{"formula": "(100) NbScSi2 surface", "sg": "Pmn21, no. 31", "case": "3.7 Å thick film", "xc": "DFT-PBEsol", "average distance from each atom to its closest neighbor [angstrom]": 2.512, "vertical distance between the film's topmost and bottommost nuclei [angstrom]": 2.216, "separation of the closest pair of atoms [angstrom]": 2.401}
{"formula": "1T-PtSe2", "sg": "P-3m1, no. 164", "case": "sheet, number of layers: 2", "xc": "PBE+D3(BJ)", "average distance from each atom to its closest neighbor [angstrom]": 2.518, "thickness between the outermost atoms [angstrom]": 7.602, "mean interlayer distance [angstrom]": 4.978}
{"formula": "(11-20) BiIn2 surface", "sg": "P-6m2, no. 187", "case": "10.9 Å thick film", "xc": "DFT-PBEsol", "average distance from each atom to its closest neighbor [angstrom]": 3.161, "vertical distance between the film's topmost and bottommost nuclei [angstrom]": 8.355, "separation of the closest pair of atoms [angstrom]": 3.085}
{"formula": "BiTeCl", "sg": "P63mc", "case": "sheet, 3 layers", "xc": "PBE+D3(BJ)", "average distance from each atom to its closest neighbor [angstrom]": 2.970, "thickness between the outermost atoms [angstrom]": 15.94, "mean interlayer distance [angstrom]": 6.271}
{"formula": "(001) IrO4W surface", "sg": "P21/c, no. 14", "case": "5.2 Å thick film", "xc": "DFT-PBEsol", "average distance from each atom to its closest neighbor [angstrom]": 1.883, "vertical distance between the film's topmost and bottommost nuclei [angstrom]": 4.222, "separation of the closest pair of atoms [angstrom]": 1.842}
{"formula": "(010) MgO2Sn surface", "sg": "P21/m, no. 11", "case": "3.5 Å thick film", "xc": "DFT-PBEsol", "average distance from each atom to its closest neighbor [angstrom]": 2.003, "vertical distance between the film's topmost and bottommost nuclei [angstrom]": 1.822, "separation of the closest pair of atoms [angstrom]": 1.960}
{"formula": "(100) O3Sn2Zn surface", "sg": "C2/m, no. 12", "case": "4.4 Å thick film", "xc": "DFT-r2SCAN", "average distance from each atom to its closest neighbor [angstrom]": 2.015, "vertical distance between the film's topmost and bottommost nuclei [angstrom]": 3.145, "separation of the closest pair of atoms [angstrom]": 1.976}
{"formula": "(010) Ge4SSnTe4 surface", "sg": "Cm, no. 8", "case": "6.3 Å thick film", "xc": "DFT-PBE", "average distance from each atom to its closest neighbor [angstrom]": 2.649, "vertical distance between the film's topmost and bottommost nuclei [angstrom]": 4.373, "separation of the closest pair of atoms [angstrom]": 2.232}